Computed values

Sr3Zr2O7 (100) surface in Cmcm, no. 63
functional: r2SCAN meta-GGA
γ_surf: 0.88 J m⁻²

TaMo7 (112) surface in Immm, no. 71
functional: r2SCAN meta-GGA
γ_surf: 3.25 J m⁻²

Li2MgCl4 (110) surface in Imma, no. 74
functional: r2SCAN meta-GGA
γ_surf: 0.26 J m⁻²

Tl8S3Cl2 (40-1) surface in C2/m, no. 12
functional: r²SCAN+rVV10
γ_surf: 0.29 J m⁻²

CsAg3Te3 (221) surface in Pm-3n, no. 223
functional: r2SCAN meta-GGA
γ_surf: 0.25 J m⁻²

Tb2NCl2 (0001) surface in P-3m1, no. 164
functional: r²SCAN+D4
γ_surf: 0.10 J m⁻²

Nb5Si3B in P63/mcm, (0001) surface
functional: r2SCAN meta-GGA
γ_surf: 2.43 J m⁻²

La3As2O (101) surface in Pnma, no. 62
functional: r²SCAN+rVV10
γ_surf: 0.95 J m⁻²